We ran DFT (PBE) on a neutral Pb-on-Si antisite (Pb_Si) (site 5 of 5) in trigonal PbSi5C6 [P3m1, No. 156] (36-atom host supercell, chemical potentials taken from the elemental phases) and found that its formation energy is 3.94 eV.

When tetragonal ordered Al0.25In0.5Ga0.25As [P-42m, No. 111] is calculated with PBE+D3(BJ), the energy of mixing from Al3GaAs4 and In3GaAs4 in the P-43m structure is 8.071 meV/atom.

When an isolated sheet of 1T-tin(IV) selenide [P-3m1, No. 164] (5L) is calculated with PBE+D3(BJ), the calculated band gap is 0.52 eV. In the lab, SnSe2 (P-3m1) shows a band gap of 1.0 eV (n-type).

We ran DFT (PBE) on a neutral As vacancy defect (Vac_As) in gallium(III) arsenide (32-site supercell, μ_Ga at the Ga-rich limit) (remark: doubtful) and found that its formation energy is 2.52 eV.

When MgZnO2 [P-4m2] is calculated with HSE06@PBE, the calculated band gap is 3.60 eV. In experiments on Mg0.5Zn0.5O (alloy), the band gap is 4.5 eV (film, metastable solid solution).

We ran PET-MAD-S 1.6 (machine-learned potential) on a (010)-oriented surface of monoclinic ordered InP0.75As0.25 [Cm, No. 8] (4.2 Å slab) and found that its surface energy is 0.53 J/m2.

We ran rev-vdW-DF2 on HfSnS2Te2 [P3m1] (under -0.5% of biaxial strain in the (0001) plane) and found that its density of states within about 0.4 eV of the Fermi level is 0.342 states/eV per atom.

When a (100)-oriented surface of matlockite-type barium hydride chloride (6.5 Å slab) is calculated with HSE06@PBE, the calculated smallest direct gap is 4.536 eV.